DFT results

## VCO3 [R-3c]
r²SCAN results
volumetric mass density: 3.80 g/cm3
energy above the convex hull of competing phases: 138 meV atom⁻¹
energy of cohesion: 6.02 eV per atom